Calculated properties

With G0W0@r2SCAN, we obtain for RbSi₃BP₄ (No. 11) a calculated electronic energy gap E_g in the G0W0 approximation of 2.68 eV.
Calculations on the (110) surface plane of NiBe (nickel beryllide) (No. 221) (non-spin-polarized) with DFT (r2SCAN) yield an E_surf of 2.52 J/m².